First-principles data

According to DFT-r2SCAN, MnU6 in I4/mcm has a formation energy of 0.09 eV/atom.